Computed values

compound & symmetry & system & method & result \\
\hline
hexagonal Ti$_{4}$GeN$_{3}$ & P6$_{3}$/mmc & $\mathrm{Sn_{Ge}}$, 16.7% Sn substitution & r2SCAN meta-GGA & electronic density of states near the Fermi level (within about 0.4 eV) 0.451 states/eV per atom \\
triclinic LuMoO$_{4}$Cl & P$\bar{1}$ & (001)-oriented surface, 13.0 Å thick layer & r2SCAN+SOC & calculated bandgap 2.7 eV \\
Ca2SnTe3 & P-3m1 & (10-10) surface, 11.6 Å film & r2SCAN meta-GGA & CBM depth below vacuum 2.7 eV \\
hexagonal LaRh$_{6}$Ge$_{4}$ (lanthanum rhodium germanide) & P$\bar{6}$m2 & $\mathrm{Si_{Ge}}$ (9-fold site), 25% Si substitution & GGA-PBEsol & electronic density of states near the Fermi level (within about 0.4 eV) 0.391 states/eV per atom \\